We ran ωB97X-D3(BJ) on gaseous Mg(OH)(Me-amd)⁺ (doublet, cation of: (N,N'-dimethylacetamidinato)(hydroxo)magnesium) and found that its Hirshfeld charge on the Mg atom is 0.75 e, its Hirshfeld charge on the hydroxo ligand is -0.36 e, its Hirshfeld charge on the N,N'-dimethylacetamidinato ligand is 0.61 e, its Hirshfeld spin population on the Mg atom is 0.02, its Hirshfeld spin population on the hydroxo ligand is 0.00 and its Hirshfeld spin population on the N,N'-dimethylacetamidinato ligand is 0.98.